Calculated properties

- TiVC [R3m]: DFT (PBE) compression modulus 170 GPa
- indium arsenide [Fm-3m], on the lattice of InSb: PW91 mean density of states in a window of roughly ±0.2 eV centred on EF 0.813 states/eV per atom, ⟨vF⟩ 6.798 10⁵ m/s
- bismuth trifluoride [Pm-3m]: DFT (r2SCAN) hole effective mass mh* harmonically averaged over directions 0.283 m_0, VRH shear modulus G 24.86 GPa, Hill Young's modulus EH 67.26 GPa, elastic stiffness c11 195.8 GPa, elastic stiffness c12 16.26 GPa
- SrHfNi2Sb2 [R3m], +1% uniaxial strain along [1-100]: DFT (PBEsol) mean density of states in a window of roughly ±0.2 eV centred on EF 0.207 states/eV per atom, energy difference ΔE with respect to the unstrained lattice 0.747 meV per atom, applied uniaxial stress (σ > 0 for tension) 1.251 GPa
- In3PSb2 [I4/mmm], +1.6% uniaxial strain along [100]: SevenNet-0 (machine-learned potential) energy difference ΔE with respect to the unstrained lattice 0.669 meV per atom, applied uniaxial stress (σ > 0 for tension) 0.509 GPa
- ZrAl [P4/mmm]: DFT (r2SCAN) atomic volume 19 Å3/atom
- In2GaAlS6 [P-6m2], at 0.5 GPa: HSE06@PBE calculated bandgap 1.1 eV
- tin selenide, nanosheet, -1% biaxial strain in its plane: DFT (PBE) VBM depth below vacuum 4.2 eV
- Rh3Cu3Ni2 [R-3m]: revPBE magnetization M 0.3 μB per atom
- Hf5Al2C3 [R-3m], -2.4% biaxial strain in the (0001) plane: SevenNet-0 (machine-learned potential) atomic volume 16 Å3/atom
- ZrSn3S4Se4 [P3m1], +2.4% biaxial strain in the (0001) plane: HSEsol calculated bandgap 1.0 eV
- CaMgGe [F-43m], -2% biaxial strain in the (111) plane: DFT (PBEsol) atomic volume 25 Å3/atom
- arsenopyrite iron arsenic sulfide: hybrid DFT (HSE06) calculated minimum direct band gap 1.739 eV [experimental value: band gap 0.78 eV]
- AuNi3 [R-3m]: PET-OMat-S (machine-learned potential) atomic volume 13 Å3/atom
- L12 Ni3Pd, no spin: DFT (PBEsol) (remark: doubtful: the average over energy may be far from the value at the Fermi level itself, and can even change the other way) mean density of states in a window of roughly ±0.2 eV centred on EF 2.797 states/eV per atom
- SnSiO4 [P-6m2]: DFT (r2SCAN) (remark: doubtful) formation energy per atom -2.2 eV/atom
- Al2Cu [P-3m1]: revTPSS mean density of states in a window of roughly ±0.2 eV centred on EF 0.244 states/eV per atom, ⟨vF⟩ 10.02 10⁵ m/s
- ordered Hf0.25Ti0.75Si [Pm], +1.5% biaxial strain in the (001) plane: PET-OMAD-S (machine-learned potential) energy difference ΔE with respect to the unstrained lattice 5.602 meV per atom, ⟨σ∥⟩ (tension positive) 3.917 GPa
- ZnSnBr6, nanosheet: RPBE+D3 VBM depth below vacuum 7.1 eV
- HfZrTiTe6 [R3]: MS2 mean density of states in a window of roughly ±0.2 eV centred on EF 0.355 states/eV per atom
- CaZn2P2 [P-3m1], -1% uniaxial strain along [0001]: PBEsol+D3(BJ) energy difference ΔE with respect to the unstrained lattice 0.791 meV per atom, applied uniaxial stress (σ > 0 for tension) -1.249 GPa
- thallium [P63/mmc], -0.5% biaxial strain in the (0001) plane: DFT (PBE) (remark: doubtful: the k-mesh, or the interpolation on it, may be too coarse; without LO-TO splitting) highest phonon wavenumber at q = 0 (without LO–TO splitting) 80 cm-1
- GaAlPAs [P3m1], +1% biaxial strain in the (0001) plane: DFT (LDA) atomic volume 21 Å3/atom
- rutile GeO2 [P42/mnm], +4.5% shear strain between [100] and [001]: rigid-ion Morse (force field) (remark: without LO-TO splitting) highest phonon wavenumber at q = 0 (without LO–TO splitting) 978 cm-1 [experimental value: unstrained GeO2 (rutile, P42/mnm): highest zone-centre phonon 870 cm⁻¹ (B2g Raman)]